DFT results

FeB4O7 (space group P21/m) by r²SCAN+U and HSE06 => low-frequency dielectric constant 9.0